Task: estimate the r2SCAN+rVV10 result for InSbSe [Cm, monoclinic].
Answer: In–Se nearest-neighbor distance 2.60 Å, In–Sb nearest-neighbor distance 2.83 Å and shortest Sb–Sb bond length 2.84 Å

Q: What does r2SCAN+U give for Tl3UF8 [I4/mmm]?
A: The U–F nearest-neighbor distance is 2.21 Å and the Tl–F nearest-neighbor distance is 2.83 Å.

Task: estimate the r2SCAN+rVV10 result for CsTlPuTe3 [P21/m].
Answer: Tl–Te nearest-neighbor distance 3.04 Å, Pu–Te nearest-neighbor distance 3.07 Å and Cs–Te nearest-neighbor distance 3.75 Å

Q: What does r2SCAN give for LiMnSb [P4/nmm, tetragonal]?
A: The Mn–Sb nearest-neighbor distance is 2.76 Å and the Li–Sb nearest-neighbor distance is 2.84 Å.